{"formula": "film of ceria (110) on calcium titanate (001)", "xc": "r2SCAN+rVV10", "work per unit area to separate the interface into two free surfaces [J/m²]": 1.22, "shortest interatomic distance across the interface [angstrom]": 2.33, "dipole-induced potential shift at the interface [eV]": -0.23}
{"formula": "H-terminated diamond (111) covered by V3Sn", "xc": "r2SCAN with HSE06 band edges", "remark": "this method failed its lab check", "Φ_Bn [eV]": 4.83, "Φ_Bp [eV]": 0.47}
{"formula": "silver (111)/tantalum carbide (110) interface", "xc": "r2SCAN+rVV10", "reversible work per unit area to separate the interface into two free surfaces [J/m²]": 2.70, "work of adhesion (limited to the metal's work of cohesion) [J/m²]": 2.48, "wetting angle θ [deg]": 0, "interfacial distance [angstrom]": 2.25}
{"formula": "Pm-3m Pd3Sn(110) on Pbcn V2C(010)", "xc": "r2SCAN+rVV10", "work per unit area to separate the interface into two free surfaces [J/m²]": 3.77, "shortest interatomic distance across the interface [angstrom]": 2.04, "contact potential difference Φ(film) − Φ(substrate) [eV]": 0.67}
{"formula": "SnSe2 on MoSe2", "xc": "HSE06 with r2SCAN's spin-orbit shift", "theoretical bandgap of the bottom layer [eV]": 1.795, "theoretical bandgap of the top layer [eV]": 1.452}
{"formula": "Imm2 Cu2GeTe3(121) on I4/mcm TiSb2(112)", "xc": "r2SCAN+rVV10", "work per unit area to separate the interface into two free surfaces [J/m²]": 0.95, "shortest interatomic distance across the interface [angstrom]": 2.57, "contact potential difference Φ(film) − Φ(substrate) [eV]": 0.67}
{"formula": "film of VRh3 (111) on praseodymium bromide (10-10)", "xc": "r2SCAN+rVV10", "shortest interatomic distance across the interface [angstrom]": 2.48, "dipole-induced potential shift at the interface [eV]": 0.63}
{"formula": "film of ZrIr3 (110) on cubic lanthanum oxide (110)", "xc": "r2SCAN+rVV10", "remark": "this method failed a lab check: work of separation", "work per unit area to separate the interface into two free surfaces [J/m²]": 2.19}
{"formula": "MoTeS/palladium disulfide van der Waals heterostructure", "xc": "r2SCAN+rVV10", "interlayer binding energy [meV Å⁻²]": 16.89, "interlayer distance [angstrom]": 3.199, "interface dipole (ID) [eV]": 0.123}
{"formula": "niobium (100)–ML lead iodide interface", "xc": "r2SCAN+rVV10", "remark": "the sheet didn't stay whole", "rigid work of separation [J/m²]": 2.194, "interlayer distance [angstrom]": 2.219, "WF of the contact [eV]": 3.669, "sheet-induced vacuum level shift [eV]": 0.727}
{"formula": "silicon (001) covered by titanium disilicide, with segregated Ge", "xc": "r²SCAN", "interfacial energy [J/m²]": 1.54}
{"formula": "AlGaN2 (000-1) covered by TaPd2", "xc": "r²SCAN", "interfacial energy [J/m²]": 1.78}
{"formula": "Pmmn RuB2(001) on Pcca BiGaO3(010)", "xc": "r2SCAN+rVV10", "remark": "this method failed a lab check: work of separation", "work per unit area to separate the interface into two free surfaces [J/m²]": 0.98}
{"formula": "a-Al2O3/Ca3Sr interface", "xc": "r2SCAN with HSE06 band edges", "remark": "a learned potential made the glass; doubtful", "Φ_Bp [eV]": 5.072}
{"formula": "Sr2Nb5O9 (001)/hafnium silicate (110) stack", "xc": "r2SCAN+rVV10 with HSE06 band edges", "remark": "this method failed a lab check: a barrier's change between two metals on one substrate", "Φ_Bn [eV]": 1.43, "Φ_Bp [eV]": 5.86}
{"formula": "InxAl1−xAs (x = 0.75)/Al0.6875Ga0.3125As0.8125Sb0.1875, strained to InP (110)", "xc": "HSE06+SOC", "conduction band step from the first layer to the second layer [eV]": 0.549, "valence band step from the second layer to the first layer [eV]": 0.026, "theoretical bandgap of the first layer [eV]": 0.900, "theoretical bandgap of the second layer [eV]": 1.476}